crystal & symmetry & system & method & remark & lattice thermal conductivity κ_L at 300 K for a boundary mean free path of 20 nm [W/m-K] & lattice thermal conductivity κ_L at 300 K for a boundary mean free path of 100 nm [W/m-K] & lattice thermal conductivity κ_L at 300 K for a boundary mean free path of 1000 nm [W/m-K] \\
\hline
3C-carborundum & F-43m, cubic & Ag_Si, neutral charge state, spin moment 3 μ_B, defect density 1×10²⁰ cm⁻³ & r2SCAN + T-matrix and Boltzmann transport & this method missed its lab check; leaves out scattering by the defect's spin or reorientation; may not be converged in the phonon mesh & 29.9 & 65.4 & 104 \\